Computed values

With HISS+SOC, we obtain for a (010) slab of cesium zinc indium phosphide (CsZnInP2) [C2/m] (d_slab = 8.3 Å) an electron affinity of 2.71 eV. With PBEsol, we obtain for copper gallium aluminum selenide (Cu3GaAl2Se6) [C2] a GH of 30.08 GPa, an E_VRH of 79.29 GPa and a ν (Hill average) of 0.318.